Relaxed structures from a DFT study of interstitial O near the interface of amorphous Hf0.5Zr0.5O2 on amorphous SiO2

They can include metastable forms and reference structures, such as a clean host or a free molecule. Learned potentials proposed many of the starting structures, and made any amorphous part.

A periodic cell (Hf20O151Si35Zr20, charge -1, net moment 1 μB), relaxed in r2SCAN:
226
Lattice="11 0 0 0 11 0 0 0 24.4819" pbc="T T T"
O 7.09 3.714 0.084
Si 8.022 2.381 0.217
Hf 8.07 7.35 0.203
Zr 3.376 10.775 0.213
O 1.267 3.26 0.561
O 0.828 8.751 0.59
O 7.032 1.282 0.942
Hf 4.359 7.594 0.911
O 9.338 2.782 1.111
Zr 10.633 4.609 1.182
O 6.277 7.99 1.243
O 1.692 0.274 1.262
O 9.072 8.732 1.439
Hf 10.857 10.432 1.431
Zr 7.29 10.098 1.511
O 8.726 5.857 1.554
O 4.029 0.906 1.888
O 3.513 9.28 1.866
O 9.028 0.158 2.011
Zr 2.264 2.098 2.108
O 0.697 5.843 2.302
O 3.448 6.696 2.462
O 4.206 3.372 2.564
Hf 5.697 1.958 2.754
O 0.175 1.328 2.915
O 7.402 3.04 3.002
O 0.263 9.144 3.034
O 5.876 10.82 2.958
Hf 9.281 1.907 3.153
O 9.829 4.117 3.253
Hf 7.919 5.003 3.293
Hf 1.659 7.603 3.259
O 7.559 9.132 3.361
O 1.53 3.418 3.463
Zr 9.377 8.311 3.462
Zr 3.751 10.436 3.526
Zr 4.035 5.091 3.708
O 6 5.547 3.67
O 2.557 0.984 3.95
O 8.242 0.617 4.395
Zr 0.407 4.941 4.399
O 8.405 6.683 4.408
O 10.961 7.086 4.428
O 2.837 8.7 4.451
O 2.213 5.963 4.621
O 5.432 1.705 4.697
Zr 6.704 10.13 4.923
Hf 1.186 1.933 5.1
O 10.06 2.343 5.215
O 4.705 10.194 5.262
O 3.954 3.91 5.381
O 9.372 9.126 5.406
O 7.657 4.444 5.468
O 4.458 6.329 5.62
O 6.178 8.183 5.569
Zr 6.515 6.228 5.821
O 0.362 0.176 5.892
O 1.333 3.855 5.891
Zr 9.268 0.369 6.125
O 10.213 5.266 6.094
Hf 4.125 8.403 6.204
Zr 9.85 7.265 6.265
Hf 4.555 2.242 6.423
O 2.556 1.689 6.63
Hf 2.8 5.169 6.645
Zr 9.049 3.637 6.679
O 7.375 10.651 6.722
O 8.331 1.851 7.146
O 8.078 6.812 7.14
O 2.744 9.669 7.137
O 0.494 7.931 7.201
Zr 0.774 9.975 7.48
O 3.214 7.008 7.58
O 4.955 0.589 7.664
O 5.944 2.994 7.68
O 3.455 3.741 7.991
O 5.016 8.913 8.009
O 9.885 10.623 8.025
O 10.996 2.96 8.114
O 1.272 5.434 8.081
O 5.829 5.853 8.09
Zr 6.862 0.998 8.356
Zr 1.893 2.268 8.547
O 8.759 4.291 8.583
O 1.611 0.236 8.785
Hf 1.653 7.302 8.917
Hf 3.658 10.471 8.865
Hf 7.766 6.14 9.043
Hf 5.099 4.022 9.346
Zr 10.818 4.601 9.333
Hf 4.812 7.438 9.349
O 9.775 6.482 9.37
O 7.442 10.359 9.447
O 3.492 1.516 9.565
O 0.378 8.813 9.589
O 8.505 1.605 9.689
O 3.073 8.563 9.662
O 6.842 7.664 9.889
O 3.764 5.793 10.007
Zr 9.503 10.824 10.002
O 6.043 2.302 10.163
O 1.445 3.497 10.348
O 6.806 4.797 10.291
O 5.276 10.719 10.392
O 1.086 6.183 10.593
Hf 7.96 3.159 10.753
O 10.82 0.875 11.008
O 9.916 3.732 11.032
Zr 10.434 7.657 11.041
O 9.031 9.109 11.025
Zr 6.891 9.391 11.136
O 4.064 3.616 11.166
O 4.945 8.242 11.342
Hf 4.316 1.566 11.425
Hf 2.625 4.989 11.54
O 3.485 10.551 11.545
Hf 0.335 2.518 11.903
O 9.06 6.477 12.074
O 7.646 10.99 12.15
Si 4.08 9.237 12.289
O 2.424 1.841 12.407
O 7.874 2.561 12.603
O 0.453 7.875 12.714
O 5.543 1.446 12.964
Si 7.134 1.203 13.095
O 1.02 4.274 13.051
O 3.456 5.864 13.115
O 7.296 8.122 13.057
O 2.995 8.582 13.282
O 5.343 9.7 13.289
Si 8.445 6.998 13.442
O 0.336 1.795 13.781
Si 1.882 1.367 13.886
O 2.009 10.8 14.139
Si 0.103 7.578 14.248
Si 6.19 8.625 14.176
O 7.715 5.869 14.345
O 9.631 4.135 14.375
O 9.496 7.783 14.412
Si 0.234 4.522 14.48
Si 4.302 6.039 14.461
O 5.327 7.319 14.483
O 7.544 0.876 14.634
Si 2.332 9.307 14.574
O 5.077 4.627 14.713
O 0.445 6.096 14.754
O 2.783 2.122 14.985
O 0.998 8.598 15.13
Si 8.411 4.734 15.274
O 7.026 9.36 15.348
O 3.437 9.31 15.758
Si 7.643 10.82 15.821
O 0.686 3.818 15.868
O 7.219 3.79 15.878
O 3.47 6.302 15.851
Si 5.602 3.921 16.077
O 4.923 2.477 16.381
O 9.154 10.838 16.438
Si 3.379 2.006 16.476
O 9.155 5.396 16.551
O 0.268 1.405 16.955
O 6.715 0.264 17.065
O 3.124 0.531 17.061
Si 0.861 2.924 17.188
Si 3.36 9.961 17.233
O 5.08 4.846 17.327
Si 4.229 6.241 17.288
O 2.462 2.923 17.455
O 5.364 7.381 17.491
Si 9.984 0.628 17.591
O 4.726 9.827 18.018
Si 8.941 5.698 18.111
O 2.321 9.119 18.143
O 7.644 6.572 18.328
Si 6.172 10.401 18.297
O 9.119 1.784 18.371
O 0.124 3.462 18.539
O 3.149 6.543 18.458
O 7.061 9.078 18.606
O 10.208 6.518 18.663
Si 6.467 7.566 18.661
O 10.404 10.581 18.758
O 8.689 4.327 18.923
Si 9.674 3.086 19.181
Si 2.602 7.901 19.189
O 6.061 0.334 19.586
O 1.232 7.55 19.899
Si 10.685 7.204 20.036
O 5.9 7.187 20.133
Si 9.922 10.193 20.259
O 3.626 8.399 20.358
O 9.896 8.583 20.37
O 8.447 10.753 20.584
Si 7.056 0.522 20.821
O 9.708 2.849 20.799
O 7.239 2.105 20.969
Si 4.739 7.569 21.199
O 10.48 6.154 21.255
O 10.923 10.884 21.329
Si 8.408 2.86 21.78
O 3.987 6.263 21.788
O 7.874 4.339 22.135
O 6.339 10.944 22.137
O 5.44 8.478 22.363
O 1.027 1.868 22.719
Si 0.454 0.333 22.783
O 5.259 4.227 22.775
Si 10.682 6.579 22.811
O 1.052 7.503 22.77
O 2.64 4.11 22.872
Si 3.925 5.138 22.973
Si 6.185 9.701 23.13
O 1.748 10.275 23.072
O 8.591 2.056 23.191
Si 6.741 4.645 23.27
O 9.452 7.452 23.31
Si 2.026 2.8 23.621
O 6.819 6.178 23.675
Si 1.614 8.683 23.691
O 10.794 5.319 23.831
O 7.555 9.318 23.897
O 10.481 0.056 24.013
O 3.215 8.6 23.962
O 3.178 1.795 24.163
O 3.97 5.917 24.378
O 5.331 10.236 24.419

A periodic cell (Hf20O151Si35Zr20, net moment 2 μB), relaxed in r2SCAN:
226
Lattice="11 0 0 0 11 0 0 0 24.4819" pbc="T T T"
O 6.977 3.656 0.093
Si 7.954 2.351 0.206
Hf 7.996 7.315 0.172
Zr 3.242 10.728 0.267
O 0.691 8.657 0.477
O 1.16 3.255 0.615
Hf 4.286 7.572 0.943
O 7.004 1.227 0.957
O 9.264 2.774 1.103
Zr 10.546 4.63 1.184
O 1.548 0.23 1.327
O 6.207 7.955 1.269
Hf 10.755 10.259 1.313
O 9.028 8.682 1.434
O 8.649 5.78 1.493
Zr 7.264 10.066 1.521
O 3.96 0.844 1.908
O 9.047 0.129 2.044
O 3.365 9.22 1.956
Zr 2.216 2.094 2.121
O 0.567 5.898 2.378
O 4.153 3.323 2.537
O 3.417 6.667 2.527
Hf 5.653 1.926 2.735
O 0.203 1.589 3.013
O 7.372 2.965 3.034
O 0.237 9.073 2.991
O 5.87 10.794 2.977
Hf 9.242 1.888 3.161
Hf 7.855 4.962 3.242
O 9.793 4.098 3.269
Hf 1.7 7.641 3.347
O 7.562 9.105 3.351
Zr 9.368 8.257 3.518
O 1.632 3.54 3.578
Zr 3.756 10.433 3.568
Zr 3.965 5.015 3.73
O 5.946 5.427 3.679
O 2.551 0.986 3.982
O 8.407 6.587 4.324
Zr 0.314 5.042 4.394
O 8.254 0.608 4.463
O -0.001 7.159 4.582
O 2.785 8.755 4.588
O 5.313 1.682 4.671
O 2.199 5.977 4.695
Zr 6.774 10.069 4.937
Hf 1.082 1.963 5
O 9.993 2.377 5.324
O 4.769 10.11 5.262
O 3.795 3.849 5.404
O 9.25 9.046 5.45
O 0.254 0.137 5.464
O 7.635 4.376 5.514
O 6.264 8.112 5.56
O 4.512 6.253 5.676
O 1.283 3.868 5.935
Zr 6.606 6.157 5.886
O 10.174 5.275 6.098
Zr 9.258 0.405 6.243
Hf 4.26 8.323 6.238
Hf 4.424 2.164 6.395
Zr 9.978 7.346 6.426
O 2.323 1.514 6.67
Zr 9.037 3.644 6.74
Hf 2.863 5.234 6.718
O 7.411 10.652 6.775
Zr 1.199 10.401 7.062
O 8.161 6.797 7.164
O 0.495 8.405 7.21
O 2.878 9.407 7.34
O 4.864 0.514 7.527
O 8.487 1.84 7.484
O 5.857 2.89 7.589
O 3.428 6.949 7.723
O 1.193 5.84 7.801
O 10.398 10.833 7.925
O 0.271 3.214 7.985
O 5.194 8.853 7.97
O 3.408 3.766 8.05
O 6.028 5.756 8.121
Zr 6.736 0.894 8.392
O 8.938 4.359 8.657
Hf 1.74 7.677 8.729
O 1.953 0.179 8.798
Zr 1.957 2.222 8.794
Hf 3.907 10.442 9.034
Hf 7.912 6.191 9.132
Zr 0.017 4.834 9.242
O 9.943 6.705 9.219
Hf 5.289 3.984 9.321
Hf 5.004 7.501 9.413
O 8.238 10.772 9.465
O 3.79 1.651 9.638
O 7.059 7.843 9.778
O 3.255 8.557 9.767
O 0.492 9.027 9.837
O 5.806 10.703 9.834
O 6.621 2.38 9.947
O 4.107 5.786 10.036
Zr 10.198 10.756 9.961
O 0.527 1.385 10.265
O 1.3 6.364 10.333
O 1.552 3.746 10.391
O 6.919 4.874 10.385
Hf 8.139 3.302 10.913
Zr 7.254 9.651 10.937
O 9.522 1.617 11.032
O 10.029 4.153 11.025
Zr 10.543 7.649 11.052
O 4.21 3.668 11.181
O 9.367 9.332 11.235
O 5.203 8.473 11.304
Hf 2.818 5.178 11.389
O 3.694 10.658 11.385
Hf 4.087 1.691 11.653
O 8.859 6.628 11.755
Hf 0.239 2.715 11.88
O 7.387 0.123 12.249
Si 4.193 9.36 12.22
O 2.283 1.927 12.452
O 7.726 2.737 12.716
O 0.577 7.235 12.674
O 7.287 8.28 12.981
O 2.972 8.649 13.029
O 5.409 1.635 13.07
O 3.434 5.959 13.089
Si 6.997 1.357 13.208
Si 8.344 7.041 13.22
O 0.845 4.164 13.264
O 5.204 9.813 13.448
O 0.101 1.611 13.576
Si 1.648 1.317 13.867
O 1.927 10.762 13.974
O 7.64 5.852 14.069
Si 6.178 8.717 14.128
Si 0.107 7.349 14.205
O 9.516 7.674 14.153
Si 4.302 6.119 14.433
O 5.363 7.36 14.415
Si 2.295 9.264 14.375
O 9.503 4.149 14.547
O 4.987 4.66 14.647
O 7.425 0.988 14.726
Si 0.109 4.453 14.686
O 0.952 8.541 14.876
O 2.497 2.05 15.014
O 0.363 6.01 15.046
Si 8.224 4.865 15.231
O 7.034 9.402 15.32
O 3.325 9.254 15.618
O 7.089 3.857 15.822
O 3.509 6.392 15.844
Si 7.61 10.851 15.838
O 0.502 3.68 16.048
Si 5.472 3.892 15.989
O 4.828 2.413 16.155
Si 3.31 1.928 16.408
O 9.148 10.834 16.372
O 8.738 5.753 16.492
O 3.194 0.445 16.991
O 0.309 1.238 17.044
Si 3.347 9.864 17.108
O 6.739 0.213 17.152
Si 0.861 2.766 17.313
O 4.887 4.699 17.285
Si 4.239 6.194 17.287
O 2.471 2.816 17.474
O 5.541 7.133 17.509
Si 9.964 0.508 17.602
O 4.757 9.61 17.799
Si 8.873 5.696 18.094
O 2.304 9.105 18.084
Si 6.131 10.251 18.277
O 9.12 1.653 18.405
O 3.19 6.584 18.455
O 8.759 4.186 18.629
O 10.22 6.434 18.586
O 7.052 8.96 18.625
O 0.194 3.248 18.712
O 10.29 10.399 18.735
O 7.692 6.45 18.839
Si 6.474 7.45 18.791
Si 9.659 2.983 19.17
Si 2.556 7.912 19.164
O 5.908 0.112 19.612
O 1.173 7.522 19.824
Si 10.64 7.126 19.982
O 5.741 7.191 20.206
Si 9.818 10.084 20.253
O 3.499 8.429 20.399
O 9.827 8.476 20.391
O 8.341 10.642 20.597
Si 6.935 0.399 20.811
O 9.551 2.855 20.791
O 7.118 1.99 20.918
O 10.445 6.072 21.21
Si 4.584 7.572 21.253
O 10.831 10.841 21.286
Si 8.244 2.796 21.746
O 3.825 6.266 21.842
O 7.681 4.264 22.106
O 6.237 10.899 22.173
O 5.3 8.443 22.442
Si 0.361 0.296 22.738
O 0.928 1.837 22.741
O 0.989 7.473 22.678
O 5.11 4.211 22.822
Si 10.621 6.536 22.758
O 2.512 4.09 22.925
Si 3.787 5.131 23.015
O 1.668 10.251 23.051
O 8.474 2.02 23.171
Si 6.062 9.672 23.176
Si 6.609 4.596 23.284
O 9.369 7.385 23.267
Si 1.538 8.64 23.616
Si 1.898 2.779 23.664
O 6.727 6.127 23.698
O 10.763 5.316 23.831
O 7.453 9.287 23.921
O 3.115 8.585 24.006
O 10.373 10.995 23.953
O 3.031 1.778 24.268
O 3.851 5.908 24.427
O 5.212 10.2 24.474

A periodic cell (Hf20O151Si35Zr20, charge -2), relaxed in r2SCAN:
226
Lattice="11 0 0 0 11 0 0 0 24.4819" pbc="T T T"
O 7.003 3.659 0.081
Si 7.978 2.353 0.217
Hf 8.027 7.304 0.208
Zr 3.276 10.745 0.263
O 0.708 8.686 0.482
O 1.192 3.238 0.562
O 7.021 1.227 0.944
Hf 4.307 7.59 0.941
O 9.288 2.771 1.103
Zr 10.599 4.616 1.22
O 1.576 0.25 1.283
O 6.235 7.944 1.262
Hf 10.784 10.301 1.338
O 9.05 8.688 1.436
O 8.674 5.778 1.507
Zr 7.289 10.072 1.532
O 3.994 0.856 1.884
O 3.399 9.243 1.937
O 9.057 0.136 2.047
Zr 2.24 2.116 2.116
O 0.595 5.933 2.344
O 4.203 3.329 2.517
O 3.443 6.684 2.503
Hf 5.678 1.93 2.761
O 0.216 1.575 2.985
O 7.398 2.971 3.036
O 0.256 9.104 2.988
O 5.893 10.793 2.972
Hf 9.27 1.897 3.188
O 9.828 4.107 3.269
Hf 7.881 4.973 3.283
Hf 1.708 7.643 3.322
O 7.577 9.104 3.348
O 1.646 3.572 3.42
Zr 9.394 8.273 3.53
O 5.968 5.435 3.642
Zr 3.774 10.453 3.571
Zr 3.989 5.018 3.724
O 2.568 1.012 3.959
O 8.437 6.612 4.338
Zr 0.369 5.047 4.42
O 8.26 0.608 4.463
O 2.795 8.771 4.549
O 0.022 7.178 4.574
O 5.306 1.665 4.678
O 2.231 6.013 4.655
Hf 1.126 2.048 5.003
Zr 6.791 10.053 4.955
O 4.787 10.082 5.247
O 9.996 2.382 5.3
O 3.823 3.832 5.36
O 9.261 9.071 5.441
O 0.266 0.191 5.46
O 7.649 4.391 5.514
O 6.267 8.086 5.535
O 4.527 6.21 5.674
O 1.26 3.909 5.86
Zr 6.608 6.15 5.939
O 10.145 5.317 6.081
Zr 9.275 0.426 6.248
Hf 4.245 8.277 6.211
Hf 4.408 2.179 6.419
Zr 9.953 7.341 6.428
O 2.341 1.548 6.641
Zr 9.081 3.659 6.741
Hf 2.794 5.16 6.692
O 7.434 10.641 6.781
Zr 1.191 10.379 7.026
O 8.144 6.843 7.197
O 0.473 8.398 7.212
O 2.884 9.385 7.273
O 4.888 0.5 7.489
O 8.465 1.861 7.457
O 5.856 2.893 7.612
O 3.376 6.919 7.673
O 1.156 5.811 7.821
O 5.192 8.802 7.932
O 10.422 10.903 7.945
O 3.404 3.748 8.032
O 6.027 5.772 8.136
O 0.196 3.131 8.168
Zr 6.737 0.91 8.389
O 8.932 4.414 8.602
O 1.998 0.144 8.691
Hf 1.729 7.655 8.716
Zr 1.906 2.18 8.841
Hf 3.908 10.427 8.973
Hf 7.916 6.183 9.177
O 9.933 6.728 9.246
Hf 5.294 3.979 9.342
Zr 10.994 4.808 9.27
Hf 5.003 7.493 9.415
O 8.243 10.83 9.469
O 3.799 1.617 9.623
O 3.26 8.551 9.726
O 7.05 7.854 9.801
O 0.508 9.055 9.828
O 5.806 10.652 9.788
O 6.579 2.348 9.984
O 4.096 5.782 10.037
Zr 10.232 10.887 10.002
O 1.309 6.381 10.35
O 0.779 1.278 10.393
O 1.535 3.752 10.42
O 6.93 4.839 10.374
Zr 7.278 9.683 10.901
O 9.455 1.644 11.037
Hf 8.13 3.189 10.994
O 9.976 4.16 11.041
Zr 10.547 7.711 11.024
O 4.196 3.657 11.176
O 9.39 9.409 11.24
O 5.176 8.437 11.332
Hf 2.789 5.162 11.38
O 3.694 10.639 11.388
Hf 4.056 1.671 11.639
Hf 0.181 2.634 11.796
O 8.856 6.681 11.762
Si 4.182 9.348 12.228
O 7.278 0.119 12.265
O 2.31 1.944 12.506
O 0.554 7.29 12.673
O 7.591 2.756 12.803
O 7.283 8.296 13.01
O 5.309 1.602 13.13
O 3.4 5.952 13.097
O 2.954 8.65 13.051
Si 6.9 1.345 13.236
O 0.824 4.13 13.231
Si 8.345 7.062 13.228
O 5.167 9.795 13.484
O 0.081 1.594 13.564
Si 1.627 1.323 13.866
O 1.895 10.762 14.01
O 7.64 5.864 14.075
Si 6.157 8.707 14.136
Si 0.096 7.351 14.202
O 9.504 7.681 14.191
Si 4.275 6.114 14.425
O 5.351 7.341 14.423
Si 2.276 9.266 14.39
O 9.48 4.126 14.543
Si 0.093 4.429 14.636
O 7.368 0.965 14.748
O 4.96 4.656 14.654
O 0.954 8.516 14.913
O 0.346 5.988 15.009
O 2.447 2.03 15.06
Si 8.215 4.86 15.221
O 6.992 9.379 15.359
O 3.306 9.266 15.643
O 7.07 3.869 15.834
O 3.491 6.394 15.846
Si 7.568 10.834 15.851
O 0.48 3.682 16.029
Si 5.454 3.895 15.992
O 4.804 2.421 16.177
Si 3.286 1.93 16.427
O 9.109 10.823 16.386
O 8.744 5.731 16.495
O 3.2 0.455 17.045
O 0.279 1.238 17.04
Si 3.33 9.87 17.129
O 6.706 0.213 17.171
Si 0.834 2.771 17.29
O 4.874 4.705 17.292
Si 4.233 6.203 17.279
O 2.442 2.82 17.491
O 5.544 7.135 17.491
Si 9.939 0.505 17.599
O 4.733 9.596 17.836
Si 8.87 5.685 18.094
O 2.282 9.116 18.108
Si 6.108 10.249 18.296
O 9.095 1.649 18.406
O 3.197 6.601 18.456
O 8.725 4.182 18.648
O 10.222 6.405 18.605
O 7.042 8.964 18.628
O 0.163 3.256 18.689
O 10.279 10.399 18.732
O 7.697 6.464 18.826
Si 6.469 7.452 18.777
Si 9.639 2.979 19.167
Si 2.553 7.918 19.176
O 5.897 0.107 19.635
O 1.175 7.505 19.831
Si 10.641 7.109 19.998
O 5.729 7.185 20.184
Si 9.817 10.076 20.254
O 3.498 8.435 20.408
O 9.829 8.467 20.38
O 8.336 10.627 20.591
Si 6.938 0.394 20.824
O 9.557 2.845 20.786
O 7.13 1.984 20.92
O 10.454 6.067 21.231
Si 4.591 7.574 21.252
O 10.826 10.833 21.281
Si 8.255 2.792 21.753
O 3.836 6.263 21.825
O 7.694 4.263 22.091
O 6.251 10.897 22.188
O 5.329 8.443 22.421
Si 0.374 0.29 22.734
O 0.948 1.829 22.699
O 1 7.47 22.693
O 5.136 4.223 22.811
Si 10.634 6.53 22.787
O 2.538 4.086 22.889
Si 3.804 5.133 23.009
O 1.675 10.243 23.023
O 8.491 2.021 23.171
Si 6.094 9.657 23.186
Si 6.633 4.605 23.284
O 9.383 7.388 23.275
Si 1.929 2.764 23.626
Si 1.551 8.649 23.622
O 6.759 6.136 23.685
O 10.777 5.309 23.846
O 7.486 9.278 23.915
O 10.389 0.006 23.951
O 3.131 8.589 23.991
O 3.081 1.761 24.18
O 3.867 5.919 24.409
O 5.239 10.171 24.476

A periodic cell (Hf20O151Si35Zr20, charge -1, net moment 1 μB), relaxed in r2SCAN:
226
Lattice="11 0 0 0 11 0 0 0 24.4819" pbc="T T T"
O 7.014 3.669 0.09
Si 7.987 2.362 0.218
Hf 8.024 7.315 0.185
Zr 3.268 10.742 0.27
O 0.724 8.668 0.476
O 1.188 3.251 0.57
Hf 4.309 7.586 0.939
O 7.029 1.238 0.953
O 9.297 2.782 1.109
Zr 10.609 4.63 1.215
O 1.565 0.248 1.31
O 6.234 7.952 1.255
Hf 10.781 10.274 1.309
O 9.057 8.695 1.422
O 8.676 5.799 1.509
Zr 7.293 10.079 1.518
O 3.986 0.857 1.895
O 3.393 9.24 1.941
O 9.076 0.143 2.036
Zr 2.24 2.124 2.115
O 0.596 5.941 2.356
O 4.214 3.333 2.512
O 3.444 6.682 2.51
Hf 5.687 1.93 2.741
O 0.231 1.617 3.021
O 7.403 2.978 3.031
O 0.25 9.093 2.985
O 5.892 10.793 2.96
Hf 9.276 1.903 3.173
O 9.827 4.121 3.276
Hf 7.885 4.972 3.256
Hf 1.708 7.643 3.322
O 7.583 9.103 3.333
O 1.676 3.598 3.43
Zr 9.39 8.259 3.504
Zr 3.763 10.458 3.567
Zr 3.974 5.011 3.716
O 5.969 5.433 3.671
O 2.586 1.035 3.987
O 8.418 6.605 4.345
O 8.264 0.61 4.446
Zr 0.362 5.049 4.43
O 0.006 7.169 4.576
O 2.787 8.777 4.557
O 5.339 1.669 4.668
O 2.222 6.016 4.668
Zr 6.786 10.064 4.925
Hf 1.128 2.058 5.007
O 4.786 10.107 5.239
O 9.986 2.391 5.315
O 3.83 3.837 5.372
O 9.262 9.069 5.425
O 0.274 0.204 5.484
O 7.649 4.38 5.518
O 6.254 8.104 5.522
O 4.517 6.225 5.671
O 1.265 3.914 5.872
Zr 6.587 6.153 5.864
O 10.151 5.318 6.129
Zr 9.264 0.429 6.229
Hf 4.243 8.308 6.206
Hf 4.423 2.163 6.386
Zr 9.934 7.352 6.41
O 2.34 1.558 6.676
Zr 9.057 3.651 6.743
Hf 2.799 5.172 6.681
O 7.415 10.651 6.761
Zr 1.167 10.347 7.034
O 8.12 6.82 7.172
O 0.516 8.338 7.208
O 2.927 9.504 7.248
O 4.877 0.508 7.512
O 8.471 1.844 7.474
O 5.848 2.893 7.588
O 3.329 6.968 7.637
O 1.192 5.742 7.89
O 5.188 8.805 7.944
O 10.347 10.761 7.91
O 3.396 3.743 8.041
O 5.987 5.756 8.136
O 0.168 3.11 8.158
Zr 6.729 0.882 8.381
O 8.881 4.345 8.672
O 1.891 0.155 8.759
Zr 1.901 2.209 8.772
Hf 1.701 7.595 8.763
Hf 3.872 10.444 8.982
Hf 7.88 6.179 9.121
O 9.905 6.681 9.247
Hf 5.266 3.982 9.302
Zr 10.972 4.78 9.274
Hf 4.976 7.493 9.406
O 8.206 10.763 9.466
O 3.744 1.598 9.629
O 3.222 8.554 9.712
O 7.027 7.82 9.811
O 0.464 8.992 9.836
O 5.768 10.668 9.817
O 6.583 2.357 9.943
Zr 10.184 10.729 9.944
O 4.038 5.787 10.012
O 0.559 1.296 10.35
O 1.529 3.712 10.427
O 6.896 4.859 10.388
O 1.263 6.343 10.401
Hf 8.12 3.276 10.886
Zr 7.224 9.646 10.922
O 9.52 1.602 10.988
O 9.996 4.138 11.07
Zr 10.512 7.635 11.067
O 4.191 3.649 11.156
O 9.337 9.322 11.224
O 5.146 8.441 11.317
Hf 2.79 5.145 11.393
O 3.65 10.636 11.4
Hf 4.058 1.666 11.63
O 8.861 6.621 11.827
Hf 0.212 2.69 11.883
O 7.357 0.107 12.25
Si 4.158 9.347 12.231
O 2.278 1.921 12.479
O 7.705 2.727 12.699
O 0.539 7.317 12.715
O 7.27 8.282 13.002
O 5.382 1.628 13.054
O 3.417 5.94 13.095
O 2.951 8.639 13.071
Si 6.969 1.353 13.189
O 0.841 4.169 13.255
Si 8.332 7.056 13.272
O 5.177 9.812 13.45
O 0.088 1.627 13.61
Si 1.635 1.313 13.882
O 1.877 10.751 13.997
O 7.621 5.872 14.126
Si 6.152 8.722 14.131
Si 0.079 7.376 14.246
O 9.485 7.697 14.229
Si 4.285 6.117 14.432
O 5.337 7.364 14.419
Si 2.273 9.264 14.409
O 9.489 4.147 14.539
O 7.398 0.995 14.715
Si 0.097 4.456 14.668
O 4.983 4.665 14.66
O 2.491 2.024 15.039
O 0.342 6.01 15.043
O 0.948 8.534 14.952
Si 8.222 4.857 15.248
O 6.999 9.412 15.33
O 3.317 9.284 15.644
O 7.085 3.852 15.842
Si 7.58 10.865 15.83
O 3.5 6.393 15.851
O 0.494 3.682 16.032
Si 5.468 3.898 16.001
O 4.818 2.423 16.175
Si 3.303 1.933 16.43
O 9.118 10.846 16.372
O 8.763 5.715 16.518
O 3.201 0.463 17.05
O 0.292 1.245 17.039
O 6.707 0.236 17.142
Si 3.342 9.878 17.138
Si 0.844 2.775 17.3
O 4.889 4.709 17.297
Si 4.249 6.208 17.285
O 2.453 2.831 17.48
O 5.561 7.141 17.485
Si 9.948 0.512 17.596
O 4.751 9.607 17.83
Si 8.88 5.684 18.119
O 2.297 9.119 18.112
Si 6.129 10.266 18.276
O 9.109 1.655 18.409
O 3.217 6.608 18.463
O 10.237 6.402 18.609
O 7.067 8.98 18.597
O 0.173 3.263 18.695
O 8.729 4.185 18.681
O 10.284 10.397 18.721
O 7.709 6.478 18.834
Si 6.486 7.472 18.769
Si 9.651 2.98 19.181
Si 2.567 7.921 19.183
O 5.923 0.122 19.616
O 1.189 7.502 19.832
Si 10.655 7.111 19.998
O 5.746 7.224 20.18
Si 9.831 10.078 20.246
O 3.502 8.441 20.42
O 9.844 8.47 20.379
O 8.353 10.629 20.595
Si 6.954 0.398 20.815
O 9.579 2.837 20.8
O 7.147 1.987 20.922
O 10.46 6.068 21.231
Si 4.604 7.583 21.253
O 10.848 10.836 21.268
Si 8.271 2.791 21.758
O 3.861 6.262 21.823
O 7.709 4.262 22.098
O 6.252 10.899 22.172
O 5.333 8.444 22.435
Si 0.386 0.292 22.722
O 0.957 1.831 22.705
O 1.012 7.473 22.681
O 5.144 4.215 22.818
Si 10.643 6.54 22.78
O 2.546 4.088 22.895
Si 3.817 5.133 23.006
O 1.688 10.248 23.03
O 8.501 2.021 23.179
Si 6.09 9.672 23.18
Si 6.642 4.603 23.282
O 9.394 7.4 23.27
Si 1.93 2.772 23.632
Si 1.566 8.646 23.612
O 6.764 6.136 23.68
O 10.783 5.324 23.85
O 7.483 9.293 23.915
O 10.396 10.997 23.935
O 3.143 8.591 23.992
O 3.07 1.77 24.216
O 3.875 5.918 24.41
O 5.238 10.198 24.471
